[RPBE//rev-vdW-DF2] reaction SiH2Cl* → SiHCl* + H* on Si-terminated ZrSi2(021) (axes c < a < b) (remark: not checked against measurements): reaction energy with each species adsorbed separately = -0.30 eV